With HSE06, we obtain for orthorhombic K2PdS2 [Immm] a calculated E_gap of 2.26 eV.

With DD-r²SCANH with spin-orbit coupling, we obtain for trigonal Sc2O2Se [P-3m1] a calculated E_gap of 2.26 eV.

With HSE06+D3, we obtain for SnS2 [Ibam] a calculated E_gap of 3.04 eV. Experimentally, SnS2 (P-3m1) has a band gap of 2.22 eV (single crystal, n-type, grown by chlorine vapor transport).

Calculations on monoclinic Ca2Sn3O8 [C2/m] with HSE06 yield a calculated E_gap of 4.32 eV.

Calculations on tetragonal Ba2OTe [P4/nmm] with DD-RSH-CAM with spin-orbit coupling yield a calculated E_gap of 2.99 eV. In experiments on it, the optical gap is 3.0 eV (approximate value).

With r²SCAN+rVV10, we obtain for orthorhombic Sr2Si [Pnma] a calculated E_gap of 0.59 eV.

With HSE06, we obtain for CaAs2P [P-1] a calculated E_gap of 0.32 eV.

With r2SCAN, we obtain for Mn5ZnGa4 [P-1] a calculated E_gap of 0.00 eV.

Calculations on monoclinic Hg2ZnTe3 [Cc] with HSE06 yield a calculated E_gap of 0.66 eV.

With HSE06, we obtain for tetragonal Mg2MnF6 [P42/mnm] a calculated E_gap of 5.45 eV.

With DD-r²SCANH with spin-orbit coupling, we obtain for weberite lead antimonate [Ima2] a calculated E_gap of 3.82 eV.

Calculations on tetragonal PdSO4 (palladium sulfate) [P42/m] with HSE06 yield a calculated E_gap of 3.59 eV.

Calculations on triclinic Gd7Ti8O26 [P1] with r²SCAN+U yield a calculated E_gap of 1.32 eV.

With HSE06, we obtain for Ag2HgSiSeS3 [Pmn21] a calculated E_gap of 1.42 eV.

Calculations on ZrGeO4 [I41/a] with HSE06 yield a calculated E_gap of 5.75 eV.

Calculations on trigonal MgMn2As2 [P-3m1] with HSE06 yield a calculated E_gap of 1.60 eV.